Simulation summary

With DFT-r2SCAN, we obtain for Ba3YTc2O9 in P63/mmc a Ba 5d partial density of states at the Fermi level per eV per Ba atom of 0.058, an Y 4d partial density of states at the Fermi level per eV per Y atom of 0.025, a Tc 4d partial density of states at the Fermi level per eV per Tc atom of 1.62 and an O 2p partial density of states at the Fermi level per eV per O atom of 0.26. Calculations on Au1 C4 Zr6 in Cmcm with DFT-r2SCAN yield a real permittivity ε′ at 633 nm of 4.9 and an ε″(633 nm) of 13. Calculations on O10 Pb2 Se3 V1 in P21/c with r²SCAN+U yield a magnetic moment of 0.1 μB/atom. Calculations on Ge4 Ir2 La3 Pd2 in Immm with DFT-r2SCAN yield a volume-normalized absorption cross section of a small nanosphere in water (400–700 nm) of 15 μm²/μm³ and a volume-normalized absorption cross section of a small nanosphere in water (700–1350 nm) of 6.2 μm²/μm³.